Simulation summary

Task: estimate the PBEsol on HSE06 geometries result for an O interstitial in monoclinic ZrO₂ (charge +1, spin 1/2, about C1 symmetry, nucleus: Zr with 8 O at 2.07 to 2.59 Å, 2.59 Å from the atom with the most spin) (remark: this charge is never the stable one; the isotropic part is numerically unsure by about 3 MHz; the isotropic part lacks core polarization).
Answer: isotropic ⁹¹Zr hyperfine coupling a 2.46 MHz

Q: What does r²SCAN on HSE06 geometries give for an O interstitial in ZrHfO₄ [Pc] (polar orthorhombic phase, Hf and Zr in alternate (001) planes, charge -1, spin 1/2, about C1 symmetry, nucleus: Zr with 8 O at 2.07 to 2.51 Å, 2.11 Å from the atom with the most spin) (remark: this charge is never the stable one; the isotropic part is numerically unsure by about 3 MHz; the isotropic part lacks core polarization; in a test radical the isotropic part was over 25% off the all-electron value)?
A: The isotropic ⁹¹Zr hyperfine coupling a is 13.8 MHz.